r2SCAN+rVV10//rev-vdW-DF2 run on reaction CCCHCHCC* → CHCHCC* + C2* on Si/Ti-terminated C54-TiSi2(131) (axes a < b < c) (remark: not checked against measurements) finished: reaction energy (each species adsorbed separately) = 0.08 eV
DFT (PBEsol) run on hcp Ru, substitutional yttrium (remark: this method missed its lab check) finished: lowest principal value of the elastic dipole (positive if it expands the crystal) = 17.7 eV, middle principal value of the elastic dipole (positive if it expands the crystal) = 17.7 eV, highest principal value of the elastic dipole (positive if it expands the crystal) = 24.5 eV
r2SCAN-D4/SMD//B3LYP-D4 with no outer waters run on aqueous conversion of [Hg(NH3)(OH)(H2O)2]⁺ (distorted seesaw, singlet) to [Hg(NH3)(OH)]⁺ (linear, singlet), balancing H2O in the liquid state (remark: not checked against measurements) finished: standard Gibbs energy change at 25 °C = -4.2 kJ/mol
HSE06 on r2SCAN geometries run on amorphous In-Ga-Zn oxide (In:Ga:Zn = 1:2:1), O atom (bonded to 2 Ga and 1 Zn at 1.85 to 1.90 Å), defect-free, quenched sample 4 (remark: such values missed their lab check; a learned potential made the glass) finished: quadrupole coupling C_Q of ¹⁷O = 5.75 MHz